Computed values

* amorphous SiO2 with 4.1 F per nm², etch step (*O)2SiF2 + H(g) → (*O)SiHF2 + *O• (H• breaking the Si-O back bond, from the Si side), at a site with one Si that starts bonded to F at 1.56, F at 1.58, O at 1.60 and O at 1.61 Å, whose 1.60 Å bond breaks, 1.45 nm² cell: rev-vdW-DF2//r²SCAN+rVV10 (remark: not checked against measurements; one patch of a glass that a learned potential made; one site of one small amorphous model; the surface is metastable, as it has a lower form) adsorption energy before reaction (negative if bound) -0.11 eV